Formula, Symmetry, System, Theory, Remark, Result
(-111) Zr₁₃Zn₂ surface, "P-1, #2", -, r²SCAN, -, γ_surf 1.82 J m⁻²
MgZnSn2As4, I-4, interstitial H, "r2SCAN+rVV10, against HSE06's band edges", -, deepest defect level measured from the nearest band edge 0.08 eV; position of the defect's donor level below E_CBM 0.08 eV; acceptor ionization energy ΔE_A from the valence band edge 0.90 eV; defect formation energy of interstitial hydrogen in the +1 charge state for E_F at the top of the valence band 0.94 eV
Mg₃Ni₃MnO₈, "C2/m, #12", -, r2SCAN+U, -, shear modulus μ 105 GPa; E 261 GPa
YGaTeO6, P-31c, -, r²SCAN, -, shear modulus μ 78 GPa; E 202 GPa
SrSn₂As₂, "R-3m, #166", -, r2SCAN+rVV10, -, density 5.73 g/cm3; energy relative to competing phases -30 meV per atom; cohesion energy 3.65 eV atom⁻¹; DOS(E_F) 0.02 per eV per atom
Pr₃NbO₄Cl₆, "P6₃/m, #176", -, HSE06, 4f levels left out, calculated minimum direct band gap 4.52 eV
HoOF, "R-3m, #166", -, HSE06, 4f levels left out, calculated electronic band gap 6.75 eV
NaBiTe₂, "R-3m, #166", -, r2SCAN+rVV10, -, incompressibility 32 GPa
MgIn2S4, Fd-3m, -, r2SCAN+rVV10, -, E_form -1.06 eV atom⁻¹
MnVOF₅·4H₂O, "P2₁, #4", -, r2SCAN+U+rVV10, -, shear modulus μ 18 GPa; E 42 GPa
Na₂Ca₃Cl₈, "R-3m, #166", -, PBEsol ΔSCF, -, Stokes shift energy of trivalent cerium 0.20 eV
(112) Ta₅W₃ surface, "P4/mmm, #123", -, r²SCAN, -, γ_surf 3.15 J m⁻²
Ca3Ni6Sb4As2, Immm, -, r²SCAN, -, net magnetic moment μ 0.00 Bohr magnetons per atom
HfSn₇O₈(SO₄)₈, "P-1, #2", -, r2SCANh, -, net magnetic moment μ 0.00 Bohr magnetons per atom
Ti₃Rh₂Cd₃, "P4/mmm, #123", -, r²SCAN, the magnetic order is undecided, net magnetic moment μ 0.00 Bohr magnetons per atom
SrSi4O9, P-6c2, -, HSE06, -, calculated minimum direct band gap 6.58 eV